Calculated properties

Compound  Symmetry  System  Functional  Remark  Result  observed
NbWGeSi3  #8  at a pressure of 4 GPa  GGA-PBEsol  -  average DOS within approximately ±0.2 eV of the Fermi level 0.255 states/eV per atom  -
Fe3Co2Mn  #123  (001) biaxial strain, ε = -2%  GGA-PBE  -  average DOS within approximately ±0.2 eV of the Fermi level 0.933 states/eV per atom; spin polarization P close to the Fermi level 2.24 %; maximum local spin moment 2.728 μB; E_strain 6.655 meV atom⁻¹; direction-averaged in-plane stress σ_ip (positive for tension) -4.250 GPa  -
NiCuAl2  #99  -  BLYP  -  average DOS within approximately ±0.2 eV of the Fermi level 0.312 states/eV per atom; average Fermi velocity 6.801 10⁵ m/s  -
Ni3Sn2Bi2  #8  ε_[100] = +2%, uniaxial  GGA-PBE  -  average DOS within approximately ±0.2 eV of the Fermi level 0.531 states/eV per atom; E_strain 2.175 meV atom⁻¹; uniaxial stress (tension positive) 1.829 GPa  -
L12 Fe3Pd  #221  P = 3 GPa, initial space group P4/mmm  LAK  -  average DOS within approximately ±0.2 eV of the Fermi level 0.872 states/eV per atom; average Fermi velocity 3.134 10⁵ m/s; spin polarization P close to the Fermi level -72.84 %; maximum local spin moment 3.060 μB  -
Sr2TaSnO6  P4/mmm  -  r²SCAN  doubtful  average DOS within approximately ±0.2 eV of the Fermi level 0.178 states/eV per atom  -
BaAl4  #139  at a pressure of 4 GPa  r²SCAN  -  average DOS within approximately ±0.2 eV of the Fermi level 0.233 states/eV per atom  -
NbMo  #65  -  r²SCAN  -  average DOS within approximately ±0.2 eV of the Fermi level 0.602 states/eV per atom; average Fermi velocity 7.721 10⁵ m/s  -
PbSnSe3  -  2D form, uniaxial strain of -1.2% in the sheet plane, transverse to the shortest primitive vector  r²SCAN+rVV10  -  average DOS within approximately ±0.2 eV of the Fermi level 0.331 states/eV per atom  -
Ca2LaTaN4  #119  -  GGA-PBE  doubtful  average DOS within approximately ±0.2 eV of the Fermi level 0.045 states/eV per atom  -
B2NSb  #160  -  r²SCAN  -  average DOS within approximately ±0.2 eV of the Fermi level 0.183 states/eV per atom; average Fermi velocity 4.388 10⁵ m/s  -
RuNiCo2  #123  -  LAK  -  average DOS within approximately ±0.2 eV of the Fermi level 0.825 states/eV per atom; average Fermi velocity 3.398 10⁵ m/s; spin polarization P close to the Fermi level -61.37 %; maximum local spin moment 2.112 μB  -
Pd3Ag3Sn2  #166  -  GGA-PBE  -  average DOS within approximately ±0.2 eV of the Fermi level 0.359 states/eV per atom  -
Fe2CoNi  #119  -  revPBE  -  average DOS within approximately ±0.2 eV of the Fermi level 0.806 states/eV per atom; average Fermi velocity 2.978 10⁵ m/s; spin polarization P close to the Fermi level -48.95 %; maximum local spin moment 2.598 μB  -
TiNi2Al  #225  -  WC  -  average DOS within approximately ±0.2 eV of the Fermi level 0.852 states/eV per atom; average Fermi velocity 3.086 10⁵ m/s  -
LaNi2Si2  I4/mmm  -  GGA-PBE  -  average DOS within approximately ±0.2 eV of the Fermi level 0.762 states/eV per atom  -
MoAg  #65  ε_[100] = +3%, uniaxial  revTPSS  -  average DOS within approximately ±0.2 eV of the Fermi level 0.698 states/eV per atom; average Fermi velocity 5.589 10⁵ m/s  -
LuCdSn  F-43m  -  rSCAN  -  average DOS within approximately ±0.2 eV of the Fermi level 0.587 states/eV per atom; average Fermi velocity 6.404 10⁵ m/s  -
epsilon-FeSi-type nickel monosilicide  -  -  GGA-PBE  -  average DOS within approximately ±0.2 eV of the Fermi level 0.344 states/eV per atom; Hill-averaged shear modulus G_H 45.01 GPa; Young's modulus E in the Hill approximation 124.6 GPa; elastic stiffness c11 213.9 GPa; elastic stiffness c12 163.3 GPa; elastic stiffness c44 66.12 GPa  NiSi (Pnma): Young's modulus 132 GPa (average in polycrystalline thin film)
Ga2Ir  #123  -  WC  -  average DOS within approximately ±0.2 eV of the Fermi level 0.450 states/eV per atom  -
WMoN  #74  under +3% shear between [100] and [001]  WC  -  average DOS within approximately ±0.2 eV of the Fermi level 0.502 states/eV per atom  -
white tin (tin)  -  -  WC  -  average DOS within approximately ±0.2 eV of the Fermi level 0.508 states/eV per atom; average Fermi velocity 12.29 10⁵ m/s  -
TiTa  #65  +2.4% strain along [100], no Poisson relaxation  GGA-PBE  -  average DOS within approximately ±0.2 eV of the Fermi level 1.896 states/eV per atom; average Fermi velocity 3.350 10⁵ m/s; E_strain 5.309 meV atom⁻¹; uniaxial stress (tension positive) 4.077 GPa  -
rock-salt niobium nitride  -  lattice fixed to that of HfN  PBE+SOC  -  average DOS within approximately ±0.2 eV of the Fermi level 0.547 states/eV per atom  -